Calculated properties

* GeSb2Se2Te2 [R-3m], (10-10) biaxial strain, ε = +2%: r²SCAN+SOC volume per atom 28.0 Å3/atom
* Ge5SnS4Se2 [P-3m1]: HSE06 volume per atom 21.1 Å3/atom
* AlAg2Sr [R3m]: MACE-MPA-0 (machine-learned potential) volume per atom 26.2 Å3/atom
* ZnTi2 [P6_3/mmc]: AM05 volume per atom 15.6 Å3/atom